Computed values

[r2SCAN meta-GGA] NbRhGe (space group No. 216): theoretical minimum direct energy gap = 1.29 eV
[r2SCAN meta-GGA] Zr₂Co₂Al (space group No. 71): nearest-neighbour spacing d(Co–Co) = 2.44 Å, shortest Co–Al distance = 2.46 Å, shortest Zr–Co distance = 2.64 Å
[r2SCAN meta-GGA] MnCo₃Ga₄ (space group No. 123): enthalpy of formation = -0.18 eV atom⁻¹
[r2SCAN meta-GGA] Cu₇Ag (space group No. 12): mean net atomic charge of Cu from Bader analysis = 0.02 e, mean net atomic charge of Ag from Bader analysis = -0.14 e